Computed values

Compound & Symmetry & System & Method & Remark & Result \\
\hline
bare W(110) & - & reaction Ta(NtBu)(NMe2)3 → Ta(NtBu)(NMe2)2* + NMe2* (Ta(NtBu)(NMe2)3 = (tert-butylimido)tris(dimethylamido)tantalum) at a full inhibitor layer of butanethiol (bound by BuSH → C4H9* + S* + ½ H2; 2.7 per nm²), less one molecule per cell,, 1.48 nm² cell, gas at 10 Pa & transition-state theory on r2SCAN+rVV10 & not checked against measurements; a higher saddle may lie on the way; the inhibitors move aside, over an unknown barrier; the product can fall back, so it assumes a further step that takes 1 s; with estimated vibrations & log10 of the net rate per site in s⁻¹ at 150 °C, for this reaction in the absence of competing ones -5.0; log10 of the net rate per site in s⁻¹ at 250 °C, for this reaction in the absence of competing ones -7.7; log10 of the net rate per site in s⁻¹ at 350 °C, for this reaction in the absence of competing ones -9.5 \\
amorphous InGaZnO₄ with a low mass density of 5.53 g cm⁻³ & - & O atom (bonded to 2 In and 2 Zn at 1.97 to 2.18 Å), defect-free, quenched sample 2 & r2SCAN meta-GGA & such values missed their lab check; a learned potential made the glass; the sign means little, as η is near 1 & ¹⁷O NMR quadrupolar coupling parameter C_Q -2.73 MHz; quadrupolar asymmetry parameter ηQ 0.98 \\
reaction cyclo[CH2CH2CHCHCH]* → CpH* + H* on Si-terminated tetragonal MoSi2(112) & - & - & optB88-vdW//rev-vdW-DF2 & the same calculation in rev-vdW-DF2 missed its lab check; the surface itself rearranges & activation barrier relative to the adsorbed reactant 0.99 eV \\
the gas-phase ion-pair formation e⁻ + IrCp(NCMe) → Ir(NCMe)⁺ + Cp⁻ + e⁻ & - & NCMe: acetonitrile & B2GP-PLYP-D3(BJ)//ωB97X-D3(BJ) & not checked against measurements & 0 K thermochemical limit for the reaction 8.77 eV \\
gaseous AuO & - & name: gold monoxide & ωB97M-V//ωB97X-D3(BJ) & not checked against measurements; unsure, as CCSD(T) disagrees & vertical electron affinity 2.03 eV; vertical photodetachment energy of the anion 2.06 eV \\
a-SiO₂ with a surface OH coverage of 4.1 per nm² & - & tetrakis(ethylmethylamido)hafnium adsorbed, 1.45 nm² cell & r2SCAN+rVV10 & one patch of a glass that a learned potential made; the slab has a lower form & d(N_ads–H_surf), shortest 1.65 angstrom; percentage elongation of the most stretched Hf-N bond of the adsorbate 3 %; adsorbate net charge from Bader analysis 0.18 e \\
antipolar orthorhombic (Pbca) HfO₂ doped with 18.8 cat.% Ti & - & stress-free, one quasi-random Hf26Ti6O64 cell & r2SCAN+rVV10 & - & V/N_cation 31.92 Å^3 \\
gaseous RhO⁺ & - & triplet, cation of: rhodium monoxide & ωB97M-V//ωB97X-D3(BJ) & the singlet is spin-contaminated, so the true gap is probably about twice this & ΔE_elec(singlet − triplet) 0.38 eV \\
gas-phase abstraction Pt(CH3)2(cod) + H → Pt(cyclo[CH2CH2CHCHCH2CHCHCH])(CH3)2 + H2 & - & cod: 1,5-cyclooctadiene & PBE0-D3(BJ)//ωB97X-D3(BJ) & the same calculation in ωB97M-V missed its lab check on activation energies & enthalpy of activation at 298 K (doublet pathway, from separated reactants) 3.2 kJ/mol \\
V_O near the interface of orthorhombic Hf₀.₅Zr₀.₅O₂ with its (100) face on amorphous SiO₂ & - & 4.4 Å into the amorphous SiO2 from interface 1, at a site bonded to 2 Si & r2SCAN meta-GGA & one site in one model; not converged with the cell's size; the same calculation in HSE06 missed its lab check & effective electron correlation energy, U_eff, of the defect in charge state +1 0.04 eV \\
face-centred cubic iridium (111) with 3.9 × 10¹⁸ chlorine atoms per m², deposited randomly and annealed & - & mean of 2 samples, 102 Å² surface cell & LAK + Boltzmann transport & the same calculation in r2SCAN missed its lab check & 1 - p (0 for a specular surface) 0.898; dρ/d(1/t) per surface in the thick-film limit 5.32 μΩ cm nm \\
clean AlN(10-10) surface & - & Si atom (in C3H9Si; bonded to 3 C, and to N of the surface) of reacted SiMe3Cl (split into C3H9Si (on Al and N) and Cl (on Al)), coverage 1.08 per nm² & PBEsol ΔSCF on r2SCAN+rVV10 geometries & its lab check passed, but had no case like this; other products may be lower & Si 2p3/2 BE (vs. E_vac of the adsorbate-free surface, one-point calibration to experiment) 105.82 eV \\
free-standing HfO₂ slab (parent phase: polar orthorhombic Pca21, orientation: (001), cation layers: 6) & - & polar axis c, 1×2 cell, with 2 × (OH⁻ added on the positive face and H⁺ added on the negative face), doped with 1 Si for Hf per 52 Å² cell, dopants in the outermost cation layer at the polarization's negative face & LDA on r2SCAN+rVV10 geometries & not checked against measurements; includes a lasting rearrangement of the host & Si dopant formation energy with α-cristobalite as the source and m-HfO₂ as the sink -0.803 eV per Si \\
intermediate in the aqueous cleavage of the Si-H bond of Si(OSiH3)3-H (a cluster model of silicon's native oxide) by water (helped by F⁻) & - & 3 further explicit waters, etchant at 1 mol/L, associative path; at this point: adduct & ωB97M-V/SMD//B3LYP-D4 & - & Wiberg bond order between the central Si and the leaving H 0.80; intrinsic atomic orbital (IAO) charge on the Si center 1.61 e; IAO partial charge of the leaving hydrogen atom -0.25 e \\
Ti–ligand bond breaking in Ti(N(CH₃)₂)(NH)* to produce Ti(NH)* + N(CH₃)₂* on the N/Ti-terminated TiN(100) slab & - & - & optB88-vdW//rev-vdW-DF2 & this method puts whole depositions too far uphill & energy of reaction with all species adsorbed separately 1.56 eV \\
phenol adsorbed on fluorinated α-Al2O3(0001), with 15.3 bridging F per nm² & - & coverage 0.73 per nm², intact & r2SCAN+rVV10 & - & surface deformation energy 0.01 eV; distortion energy of the adsorbate, E_dist,ads 0.00 eV; interaction term of the adsorption energy, with adsorbate and surface in their deformed geometries -0.48 eV; dispersion component of the adsorption energy from the nonlocal correlation functional -0.33 eV \\
(Al, Cl) co-doped anatase TiO₂ (2 Al_Ti + 2 Cl_O in 8 f.u.) & - & lowest arrangement found, stress-free, space group P-1, the ideal anatase cell's axes a ≤ b & r2SCAN+rVV10 & not checked against measurements & cell parameter a 3.705 angstrom; b lattice parameter 3.707 angstrom; unit-cell edge length c 11.334 angstrom; volume per formula unit 38.64 Å^3; greatest deviation of any interaxial angle from 90° 6.8 deg \\
clean Co(0001) surface & - & Ga atom (in C4H10Ga; bonded to 2 C, and to 3 Co of the surface) of reacted GaEt3 (split into C4H10Ga (on Co) and C2H5 (on Co)), coverage 1.19 per nm² & PBEsol ΔSCF on r2SCAN+rVV10 geometries & its lab check passed, but had no case like this; its calibration, in a metal, may not carry over; other products may be lower & BE(Ga 2p3/2) relative to the Fermi edge with single-line experimental calibration 1115.96 eV \\
intermediate in the aqueous cleavage of the Si-O bond of Si(C3H7)(OH)2-OSiH3 (a cluster model of a low-k film or a silane's monolayer) by F⁻ & - & 3 further explicit waters, etchant at 1 mol/L, associative path; at this point: adduct & ωB97M-V/SMD//B3LYP-D4 & - & Wiberg bond order between the central Si and the leaving O 0.57; intrinsic atomic orbital (IAO) charge on the Si center 1.79 e; IAO partial charge of the leaving oxygen atom -1.04 e; Si-F WBO (newly formed bond) 0.39 \\
Ge(100) slab with N surface coverage of 6.3 atoms per square nanometre, built from the bare p(2×2) surface with buckled dimers & - & 1.28 nm² cell & HSE06//r2SCAN+rVV10 & a rebuilt layer, which a real surface needn't reach; r2SCAN+rVV10 missed its lab check on level shifts & highest occupied state of the slab's upper half relative to the vacuum level -4.95 eV; vacuum-referenced CBM projected on the upper half of the slab -4.00 eV \\
AlN constrained to the flat-layered hexagonal structure with B (16.7% of total cations) segregated to every second cation layer along [0001] & - & stress-free, Al40B8N48 cell & HSE06 on r2SCAN+rVV10 geometries & not checked against measurements & VBO vs. wurtzite phase, anion-site alignment 0.32 eV; conduction band minimum relative to that of the wurtzite phase, anion-aligned -0.26 eV \\
amorphous In-Ga-Zn oxide (In:Ga:Zn = 1:3:2) & - & Ga atom (bonded to 5 O at 1.84 to 2.08 Å) (the lower in coupling of 2 such), defect-free, quenched sample 3 & LAK on r2SCAN geometries & such values missed their lab check; a learned potential made the glass; the sign means little, as η is near 1 & ⁷¹Ga C_Q -11.6 MHz \\
gaseous SiH & - & name: silylidyne radical & binary-encounter-Bethe (BEB) theory on Hartree-Fock orbitals with an ωB97M-V threshold & not checked against measurements & σ_ion (total, electron impact, 8 eV) 0.0589 Å²; σ_ion (total, electron impact, 10 eV) 0.504 Å²; σ_ion (total, electron impact, 12 eV) 1.23 Å²; σ_ion (total, electron impact, 15 eV) 2.18 Å²; σ_ion (total, electron impact, 20 eV) 3.35 Å²; σ_ion (total, electron impact, 30 eV) 4.58 Å² \\
Sc/V co-doped tetragonal ZrO₂ (P42/nmc) with 3.12% Sc and 3.12% V on the cation sites & - & stress-free, one quasi-random Zr30ScVO64 cell & GGA-PBEsol & not checked against measurements & smallest pseudocubic lattice constant 5.068 angstrom; intermediate pseudocubic lattice parameter 5.069 angstrom; max(apc, bpc, cpc) 5.168 angstrom \\
bare Ru(0001) & - & N atom (bonded to 2 C and Zr, and to Ru of the surface; one of 3 alike) of intact adsorbed ZrCp(NMe2)3, coverage 0.99 per nm² & PBEsol ΔSCF on r2SCAN+rVV10 geometries & not checked against measurements & N 1s binding energy shift relative to N bonded to 2 C and Zr in gas-phase CpZr(NMe2)3, with the work function of the adsorbate-free surface added 1.06 eV \\
gas-phase reaction Al(C2H5)F2 → Al(C2H5)F + F & - & - & RPBE//PBE0-D3(BJ) & not checked against measurements & ΔrH(298 K) 621.3 kJ/mol \\
near-surface O migration away from the bulk at Al-terminated θ-CuAl₂(001) & - & 1.4 O atoms/nm², from its most stable site 2.15 to 5 Å deep to that up to 2.15 Å deep & rev-vdW-DF2 & not checked against measurements & overall activation barrier Ea (not ZPE-corrected) 1.15 eV; change in the energy barrier on including zero-point energy -0.02 eV; kinetic prefactor (300 °C) 9.4e+12 s⁻¹ \\
gas-phase dissociative ionization e⁻ + GaH2(OEt) → GaH(OEt)⁺ + H + 2 e⁻ & - & - & B2GP-PLYP-D3(BJ)//ωB97X-D3(BJ) & not checked against measurements & 0 K thermochemical limit for the reaction 10.16 eV \\
ferroelectric lithium tantalate & - & La_Li, with the pure elements as reservoirs & rev-vdW-DF2 with HSE06 band edges & not checked against measurements & midgap formation energy -3.11 eV; ground-state defect charge for EF − EV = Eg/2 2 e \\
B- and P-doped silica glass with B:P:Si = 3:2:14 (simulated as Si₂₈B₆P₄O₇₅) & - & one He atom, at one cell's lowest site, centred 2.98 Å from the nearest atom of the undisturbed glass, closest contact He to O 2.98 Å, at rest & r2SCAN+rVV10 & the glass is a bond-switching model & Bader effective charge of helium -0.01 e; largest single-atom displacement of the glass network 0.04 angstrom; glass strain energy 0.00 eV \\
amorphous Si3N4 with 4.3 NH2 and 4.3 NH per nm² & - & C atom (bonded to 3 H and N; one of 2 alike) of intact adsorbed HNMe2, coverage 0.86 per nm² & HSE06 ΔSCF on r2SCAN+rVV10 geometries & its lab check passed, but had no case like this; one small patch, and a learned potential made the glass; the surface is metastable, as it has a lower form & C 1s BE (vs. E_vac of the adsorbate-free surface, one-point calibration to experiment) 290.08 eV \\
diamond cubic Si & Fd-3m & Al on Si's site next to Pt on Si's site, charge 0, spin 1/2, about C1 symmetry, nucleus: Si with 4 Si at 2.35 to 2.36 Å, 3.77 Å from the atom with the most spin & DD-PBE0 on HSE06 geometries & - & Voronoi spin population of the atom 0.030 electrons \\